ferroelectric Pca21-phase HfO2 with uncompensated V_O (1.56% of O sites), (111) film at +2% biaxial strain, Hf32O63 cell, uniform polarization reversal through the tetragonal structure; DFT-LDA (remark: the same calculation in r2SCAN+rVV10 missed its lab check; real films switch at far lower fields); intrinsic coercive field for forward switching, from the steepest slope of the energy path 15.9 MV/cm; homogeneous-switching coercive field from the path's steepest slope, backward 16.0 MV/cm
unmodified platinum (111), ordered monolayer of the thiol C12H26S (R-SH → RS* + ½ H2, R = dodecyl), 5 molecules per nm², 1 per cell; r2SCAN+rVV10 on rev-vdW-DF2 geometries (remark: this kind of calculation missed its lab check; such changes were mostly too negative); ΔWF upon coating -2.33 eV
gaseous WO2(OEt)2, name: diethoxodioxotungsten; r2SCAN-D4//ωB97X-D3(BJ) (remark: not checked against measurements); ionization energy without geometry relaxation 9.83 eV; first adiabatic ionization energy 9.62 eV; AEA 0.73 eV; anion vertical detachment energy 1.94 eV
Ge-O bond breaking by HF(aq) in GeO2 modeled as a GeF3-OGe(OH)3 cluster, 3 further explicit waters, etchant at 1 mol/L, associative path; ωB97M-V/SMD//B3LYP-D4 (remark: this method missed its lab check; no saddle was found, so a constrained structure stands in for it; in ωB97M-V/SMD it lies below a neighboring minimum, so is no barrier from that side); Gibbs energy of activation for TS1 measured from the separated reactants (Ge-F formation and H transfer, 25 °C) 17.5 kJ/mol
TiN(111) bearing a full monolayer of O on the next N sites, one third of them capped with H, vs. amorphous SiO2 at 4.1 OH/nm², initial uptake of HfCl4 after the inhibitor acetic acid (100 Pa; a full layer wherever it stays), precursor at 10 Pa; transition-state theory on optB88-vdW//r2SCAN+rVV10 (no better than guessing on published processes) (remark: r2SCAN+rVV10 missed its lab check on sticking probabilities; first steps on ideal surfaces, not a film's selectivity; one patch of a glass that a learned potential made; the limits are for a further step that takes 1 s or no time; the slab has a lower form; this approach missed its lab check on selectivity; uptake on SiO2 may be too low; uptake on oxidised TiN is rough); log₁₀ of uptake rate on oxidized TiN over SiO2 (lower limit, 150 °C) 0.0; upper bound on log10(rox-TiN/r_SiO2) at 150 °C 2.3
amorphous ternary oxide containing indium and zinc in a mole ratio of 2 to 1, O atom (bonded to 3 In and 1 Zn; 3.32 Å from the defect) at interstitial H (charge -1; as a hydroxyl; nearest metals Zn at 2.5 Å, Zn at 2.6 Å, In at 2.6 Å, In at 2.6 Å and In at 2.8 Å); LAK on r2SCAN geometries (remark: such values missed their lab check; a learned potential made the glass; it may ionize in a larger cell; metals trap two of the electrons, and in HSE06 such forms are almost never as stable as charge +1; includes a lasting rearrangement of the glass); nuclear quadrupole coupling constant C_Q of ¹⁷O 1.70 MHz
substitutional Ru at the Al site 2.1 Å below the Al/Ni-terminated NiAl(110) surface; rev-vdW-DF2 (remark: this method missed its lab check on pure metals); substitution energy of Ru for Al relative to bulk Ru and bulk Al 1.90 eV; impurity segregation energy, E(this site) − E(same site type 4.2 Å deep) -0.15 eV
an O vacancy with added 2 F near the interface of amorphous Al2O3 on amorphous InGaZnO4, 0.7 Å into the amorphous InGaZnO4 from interface 2; HSE06 hybrid DFT (remark: one site in one model); net spin moment, q = 0 0.00 μ_B
a-InGaZnO (In:Ga:Zn = 3:1:1), Ga atom (neighbours O at 1.88, 1.90, 1.93 and 2.03 Å; H at 1.66 Å; nearest metal Zn at 2.89 Å; 1.66 Å from the defect) at an O vacancy holding two H (charge 0; as two H on metals; the missing O was bonded to 3 In and 1 Ga; nearest metals Ga at 1.8 Å, In at 2.3 Å, In at 2.7 Å, In at 2.7 Å and In at 3.4 Å); LAK on r2SCAN geometries (remark: such values missed their lab check; a learned potential made the glass); ⁷¹Ga C_Q 5.5 MHz; electric field gradient asymmetry parameter 0.43
CuAu-I ordered InGaAs2 (P-4m2), In on As's site, net spin 1 μB at charge +1 and 0 μB at charge 0; HISS + one-dimensional multiphonon theory with HSE06 coupling (remark: other routes probably dominate; such values missed their lab check badly, and real capture can be far faster); direct MPE electron capture cross section at room temperature (initial charge +1) 7.7e-18 cm²
orthorhombic perovskite strontium zirconate (Pnma); DD-PBE0 on r2SCAN+rVV10 geometries; calculated E_gap 5.77 eV
a-InGaZnO (In:Ga:Zn = 1:3:2), Ga atom (neighbours O at 1.83, 1.83 and 1.84 Å; H at 1.68 Å; nearest metal Ga at 2.93 Å; 1.68 Å from the defect) at an O vacancy holding one H (charge -1; as H on metal; the missing O was bonded to 1 In and 2 Ga; nearest metals Ga at 1.8 Å, Ga at 2.0 Å, Ga at 2.8 Å, In at 3.0 Å and Zn at 3.3 Å); LAK ΔSCF on r2SCAN geometries (remark: not checked against measurements; a learned potential made the glass; metals trap two of the electrons, and in HSE06 such forms are almost never as stable as charge +1; includes a lasting rearrangement of the glass; without the cell's charged background, about 0.2 eV higher per unit of positive charge); Ga 2p core-level binding energy shift relative to the Ga average in the defect-free film 0.10 eV
hydroxylated α-cristobalite SiO2(101) (single silanols, 4.9 OH/nm²), C atom (in a molecule with no bond to the surface; bonded to H, 2 C and Hf; one of 5 alike) of intact adsorbed HfCp(NMe2)3, coverage 0.61 per nm²; PBEsol ΔSCF on r2SCAN+rVV10 geometries (remark: not checked against measurements); C 1s binding energy shift relative to C bonded to H, 2 C and Hf in gas-phase HfCp(NMe2)3 0.36 eV
an intermediate of the gas-phase ligand exchange Ir(MeCp)(chd) + AlH3 → IrH(chd) + AlH2(MeCp), singlet, with both the old and the new bonds; chd: 1,3-cyclohexadiene; PW6B95-D3(BJ)//ωB97X-D3(BJ) (remark: not checked against measurements); enthalpy relative to the separated reactants at 298 K -83.1 kJ/mol
C_N in a stack of (010)-oriented m-HfO2 between (001)-oriented TiN electrodes with an O excess of 3.7 nm⁻², in the electrode's outer plane at interface 1, at a site bonded to 5 Ti, 9.4×10¹³ per cm²; LAK (remark: one site in one model; only its sign was checked against measurements); change in electron barrier height, ΔΦB,n (positive = higher EWF) 0.00 eV
clean α-Al2O3(0001) surface, surface Al atom (bonded to 6 O; 0.7 Å below the adsorbate-free surface's top heavy atom) beside the adsorbed product of the step SiMe2(NMe2)2 → SiMe2(NMe2)* + NMe2*, coverage 0.73 per nm²; r2SCAN+rVV10 (remark: the product may have lower forms); length of the shortest aluminum–oxygen bond 1.73 Å; max. Al-O bond distance 2.18 Å
gas-phase dissociative ionization e⁻ + n-C3F7OCH3 → CH3OCF2CFCF3 + F⁺ + 2 e⁻, parent molecule: heptafluoropropyl methyl ether; PBE0-D3(BJ)//ωB97X-D3(BJ); Eth (thermochemical, 0 K) 22.23 eV
gaseous HfF; ωB97M-V//PBE0-D3(BJ) (remark: spin-orbit coupling is treated only roughly); spin multiplicity of the ground state 2
hydroxylated anatase TiO2(001), with 4.7 terminal OH per nm², after adsorbing 6.2 HF per nm², 1.28 nm² cell; rev-vdW-DF2//r2SCAN+rVV10 (remark: a rebuilt layer, which a real surface needn't reach); modification-induced vacuum level shift, measured against the potential deep inside the slab -0.43 eV
amorphous ternary oxide containing gallium and zinc in a mole ratio of 2 to 1, Zn atom (bonded to 4 O; 3.58 Å from the defect) at an O vacancy holding one H (charge -1; as H on metal; the missing O was bonded to 2 Ga and 1 Zn; nearest metals Ga at 1.3 Å, Ga at 2.0 Å, Zn at 2.1 Å, Ga at 3.1 Å and Ga at 3.3 Å); LAK on r2SCAN geometries (remark: such values missed their lab check; a learned potential made the glass; metals trap two of the electrons, and in HSE06 such forms are almost never as stable as charge +1); ⁶⁷Zn NMR quadrupolar coupling parameter C_Q 17.4 MHz
a-InGaZnO4 (cooling rate 270 K/ps), Ga atom (bonded to 4 O at 1.83 to 1.90 Å), defect-free, quenched sample 1; r2SCAN with semicore states (remark: such values missed their lab check; a learned potential made the glass); ⁷¹Ga C_Q 33.2 MHz
tantalum (Im-3m), interstitial carbon diffusion; RPBE + harmonic transition-state theory on rescaled r2SCAN geometries and vibrations (remark: the same calculation in r2SCAN missed its lab check on diffusivities); log10 of the diffusion coefficient in m²/s at 100 °C -26.4; log10 of the diffusion coefficient in m²/s at 400 °C -17.6; log10 of the diffusion coefficient in m²/s at 800 °C -13.5; apparent activation energy of the diffusion coefficient at 400 °C 1.48 eV; log₁₀[D₀/(m² s⁻¹)] at 400 °C -6.5
amorphous HfO2 with 6.7 OH/nm², reaction O-H* + MoO2Cl2 → O-MoO2Cl* + HCl at a full inhibitor layer of aniline (bound by aniline + OH* → C6H6N* + H2O; 4.2 per nm²), less one molecule per cell,, 1.19 nm² cell, gas at 10 Pa; transition-state theory on HSE06-D3(BJ)//r2SCAN+rVV10 (remark: not checked against measurements; a higher saddle may lie on the way; one patch of a glass that a learned potential made; with estimated vibrations); log10 of the net rate per site in s⁻¹ at 250 °C, ignoring competing reactions -0.9; log10 of the net rate per site in s⁻¹ at 400 °C, ignoring competing reactions -1.0; log10 of the net rate per site in s⁻¹ at 550 °C, ignoring competing reactions -1.0
interstitial F at the coincidence interface of B20 CoSi(001) with N-terminated TiN(111), one solute atom per 1.15 nm², matched at 6:15 surface cells, rotated by 0°, TiN strained by 1.5% and -2.4%; RPBE (remark: not checked against measurements; an idealized interface, with no sites tried inside the TiN; the host has moments that may be an artifact; the interface was relaxed in a higher electronic state); lowest segregation energy relative to an interstitial site in bulk CoSi (negative = favored) -3.50 eV
Ce-substituted polar orthorhombic HfO2 (6.25% of cation sites) with plane-by-plane dopant filling of adjacent cation planes normal to the Pca2_1 c axis, stress-free, Hf30Ce2O64 cell; DFT (PBEsol) (remark: not checked against measurements); mean high-frequency relative permittivity 5.32
pyrite-type NiAs2 (Pa-3), r2SCAN structure; r2SCAN + spin-orbit coupling + Boltzmann transport with a constant relaxation time (remark: the same calculation in r2SCAN missed its lab check on Hall coefficients for a constant mean free path); low-field ordinary Hall constant at 295 K (positive if hole-like) 18.8 ×10⁻¹⁰ m³/C
4H-silicon carbide, substitutional ruthenium impurity at the silicon site, 4H polytype, hexagonal (h) Si site, neutral, 1e20 defects/cm³; r2SCAN + T-matrix and Boltzmann transport (remark: this method missed its lab check); mean phonon scattering rate at 2 THz due solely to defect-induced IFC changes 0.062 ns⁻¹; mean phonon scattering rate at 3 THz due solely to defect-induced IFC changes 0.34 ns⁻¹; mean phonon scattering rate at 4 THz due solely to defect-induced IFC changes 1.3 ns⁻¹; mean phonon scattering rate at 6 THz due solely to defect-induced IFC changes 18 ns⁻¹; mean phonon scattering rate at 8 THz due solely to defect-induced IFC changes 130 ns⁻¹; mean phonon scattering rate at 12 THz due solely to defect-induced IFC changes 56 ns⁻¹
a-InGaZnO (In:Ga:Zn = 1:1:4), O atom (neighbours Zn at 1.98 Å (which has 3 O), Zn at 1.98 Å (4 O), In at 2.09 Å (5 O), In at 2.18 Å (6 O); 2.69 Å from the defect) at an O vacancy holding two H (charge 0; as two H on metals; the missing O was bonded to 1 In and 3 Zn; nearest metals Zn at 1.9 Å, Zn at 2.1 Å, Zn at 2.3 Å, In at 2.6 Å and Zn at 3.1 Å); r2SCAN ΔSCF (remark: not checked against measurements; a learned potential made the glass); O 1s core-level binding energy shift relative to the O average in the defect-free film 0.45 eV
a 3-atom Pt cluster on bare Ge(100), with buckled dimers (p(2×2)), lowest form found, including any reaction with the surface; DFT (PBEsol) (remark: the same calculation in r2SCAN+rVV10 missed its lab check; an atom lies within the surface; it reacts with the surface, and a lower structure may well be missing; the program warned about an electronic state); average energy per atom needed to remove all atoms of the cluster from the surface to vacuum as free atoms 6.36 eV
bare W(110) versus amorphous Si3N4 with 4.3 NH2 and 4.3 NH per nm², initial uptake of MoO2Cl2 after the inhibitor dichlorodimethylsilane (100 Pa; a full layer wherever it stays), precursor at 10 Pa; transition-state theory on rev-vdW-DF2//r2SCAN+rVV10 (no better than guessing on published processes) (remark: this method missed its lab check on sticking probabilities; first steps on ideal surfaces, not a film's selectivity; one patch of a glass that a learned potential made; the slab has a lower form; this approach missed its lab check on selectivity; uptake on W(110) may be too high); log10 of the uptake selectivity for W(110) over Si3N4 (ratio of rates) at 250 °C 12.2; log10 of the uptake selectivity for W(110) over Si3N4 (ratio of rates) at 400 °C 10.8; log10 of the uptake selectivity for W(110) over Si3N4 (ratio of rates) at 550 °C 9.8
TiN(111) ending in a complete oxygen layer at the would-be nitrogen sites, with every third O atom bonded to H, reaction O-H* + AlMe3 → O-AlMe2* + CH4 (AlMe3 = trimethylaluminium), 0.93 nm² cell, gas at 10 Pa; transition-state theory on r2SCAN+rVV10 (remark: this method missed its lab check on sticking probabilities); log10 of the net rate per site in s⁻¹ at 150 °C, ignoring competing reactions 4.5; log10 of the net rate per site in s⁻¹ at 250 °C, ignoring competing reactions 4.4; log10 of the net rate per site in s⁻¹ at 350 °C, ignoring competing reactions 4.4; log10 of the net rate per site in s⁻¹ at 450 °C, ignoring competing reactions 4.4
bare rutile SnO2(110), surface O atom (bonded to 3 Sn; 2.6 Å below the surface's top heavy atom; one of 6 alike); r2SCAN+rVV10; length of the shortest oxygen–tin bond 2.02 Å; max. O-Sn bond distance 2.16 Å